Simulation summary

Task: estimate the one-shot HSE06 on r2SCAN+rVV10 orbitals and geometries result for a free-standing (111) slab of polar orthorhombic (Pca21) HfO2 with 5 cation layers (polar c axis, coverage of 3 HCl per 45 Å² on each face) (remark: not checked against measurements).
Answer: parent-crystal ΔE vs. bulk monoclinic (P21/c) 71.9 meV per cation

Task: estimate the HSE06 on r2SCAN+rVV10 geometries result for a free-standing (001) slab of polar orthorhombic (Pca21) Hf0.5Zr0.5O2 with 6 cation layers (P ∥ c, alternating Hf/Zr planes, 1×2 cell, 1 adsorbed F⁻ (+ face) and 1 O → F (− face) per 53 Å²) (remark: not checked against measurements).
Answer: parent-crystal ΔE vs. bulk monoclinic (P21/c) 67.1 meV per cation and vacuum-level shift on going from the negatively to the positively polarised face -0.07 eV